Computed values

With rev-vdW-DF2, we obtain for Ta(NH)F* → TaF* + NH* on the N-terminated ε-TaN(10-11) surface (remark: this method missed its lab check; the saddle has no imaginary mode on a rigid slab) a forward barrier Ea,fwd, referenced to the adsorbed reactant of 0.72 eV.
With DFT-PBEsol, we obtain for the band of the symmetric C-H stretch of CH3 bonded to Si (3 modes per cell) at the reacting site after the step N-H* + SiMe3(NMe2) → N-SiMe3* + HNMe2 on AlN(10-10), with one NH2 on each top Al and one H on each top N (0.9 nm² cell) (remark: not checked against measurements; the product may have lower forms; rough, from few k-points) an IR intensity per cell summed over both in-plane directions of 16 km/mol.
Calculations on an O atom (bonded to 3 In and 1 Zn at 1.99 to 2.23 Å) in amorphous In-Ga-Zn-O (In:Ga:Zn = 1:1:4) (quenched structure 1, no defects) with DFT-r2SCAN (remark: such values missed their lab check; a learned potential made the glass) yield a C_Q(¹⁷O) of -2.07 MHz and a η (EFG) of 0.67.
With ωB97M-V/SMD//B3LYP-D4 with no outer waters, we obtain for the aqueous [Fe(C5HF6O2)(H2O)4]²⁺ ion (octahedral, sextet, ligand bound by 2 carbonyl O; ligand, in any protonation state: hexafluoroacetylacetonate) a lowest Wiberg bond order from Fe to the ligand's carbonyl O of 0.31, a highest Wiberg bond order from Fe to the ligand's carbonyl O of 0.34, a lowest Fe–O(H2O) WBI of 0.24 and a largest Fe–O(water) Wiberg bond index of 0.25.
With DFT-HSE06, we obtain for In at the Hf position in ordered Hf0.5Zr0.5O2 in P-1, #2 (atomically ordered alloy) (remark: not checked against measurements) a max. stable charge state q of 2 e and a lower limit of the stable charge states of -1 e.
Calculations on the Zn-Zn pair (Zn_{Ga}–Zn_{Ga}) in InGaZnO4 in P2/m, #10 (Ga and Zn ordered in rows, charge -1, spin 1/2, about Cs symmetry, nucleus: O with 1 Zn at 1.98 Å and 3 In at 2.17 Å, 2.87 Å from the atom with the most spin) with PBEsol on HSE06 geometries yield an isotropic ¹⁷O hyperfine constant A_iso of -5.09 MHz, an A_dip(¹⁷O) (A∥ = A_iso + 2A_dip) of -8.86 MHz, a ¹⁷O quadrupole coupling constant of -0.67 MHz and a local spin population from Voronoi analysis of 0.053 electrons.
Calculations on O vacancy in the vicinity of the a-InGaZnO4/a-SiO2 interface (3.3 Å into the amorphous InGaZnO4 from interface 1, total charge +1, reaction: H in the O vacancy → the vacancy + H on a nearby anion) with DFT-r2SCAN (remark: one path at one site in one model; the reactants have a lower arrangement; not checked against measurements) yield a forward barrier height of 1.16 eV and a ΔE_rxn of -0.19 eV.
Calculations on gaseous FeCl2(CO)2⁺ (sextet, cation of: dicarbonyldichloroiron) with ωB97X-D3(BJ) (remark: a ground state's spin is unsure) yield a Hirshfeld charge q(Fe) of 0.50 e, a partial charge per Cl atom (Hirshfeld) of -0.03 e, a net Hirshfeld charge of each carbonyl (CO) ligand of 0.28 e, a Hirshfeld spin population on the Fe atom of 3.96, a Hirshfeld spin population on each Cl atom of 0.44 and a spin population per CO ligand (Hirshfeld) of 0.08.